Computed values

Ag2BeSnTe4 (I-4)
functional: r2SCAN meta-GGA
shear modulus: 18 GPa
Young's modulus of elasticity: 47 GPa

CsCl-type ScIr
functional: r2SCAN meta-GGA
shear modulus: 79 GPa
Young's modulus of elasticity: 206 GPa

Pt5PbSi (P4/mmm)
functional: r2SCAN meta-GGA
shear modulus: 58 GPa
Young's modulus of elasticity: 159 GPa

ScIrO₄ (P2/c, No. 13)
functional: r2SCAN meta-GGA
shear modulus: 74 GPa
Young's modulus of elasticity: 198 GPa

hexagonal TiB₂
functional: DFT (PBEsol)
shear modulus: 269 GPa
Young's modulus of elasticity: 604 GPa
lab value: shear modulus 263 GPa (isotropic average), Young's modulus 550 GPa (ceramic, hot-pressed)

Th₃Rh₇Be₂ (Cmmm, No. 65)
functional: r2SCAN meta-GGA
shear modulus: 38 GPa
Young's modulus of elasticity: 107 GPa

Ta₆Nb₅Rh (Immm, No. 71)
functional: r2SCAN meta-GGA
shear modulus: 56 GPa
Young's modulus of elasticity: 155 GPa

LaMg₃Ag₂ (P6/mmm, No. 191)
functional: r2SCAN+rVV10
shear modulus: 24 GPa
Young's modulus of elasticity: 62 GPa

Hf₃P (P4₂/n, No. 86)
functional: r2SCAN meta-GGA
shear modulus: 81 GPa
Young's modulus of elasticity: 205 GPa

Sc₄GeS₂ (R3̄m, No. 166)
functional: r2SCAN meta-GGA
shear modulus: 28 GPa
Young's modulus of elasticity: 74 GPa

Ce₂Co₁₅Ga₂ (R3̄m, No. 166)
functional: r2SCAN meta-GGA
shear modulus: 53 GPa
Young's modulus of elasticity: 142 GPa

Pt₃₁IrS₃₂ (Immm, No. 71)
functional: r2SCAN meta-GGA
shear modulus: 36 GPa
Young's modulus of elasticity: 99 GPa

Ca₈ZnFe₆SnSi₁₆O₄₈ (C2, No. 5)
functional: r2SCAN+U
shear modulus: 51 GPa
Young's modulus of elasticity: 132 GPa

Sc₃SiS₂ (C2/m, No. 12)
functional: r2SCAN meta-GGA
shear modulus: 64 GPa
Young's modulus of elasticity: 157 GPa

Zr₇Se (Fm3̄m, No. 225)
functional: r2SCAN meta-GGA
shear modulus: 32 GPa
Young's modulus of elasticity: 87 GPa

Ca3HgN (Pm-3m)
functional: r2SCAN meta-GGA
shear modulus: 44 GPa
Young's modulus of elasticity: 103 GPa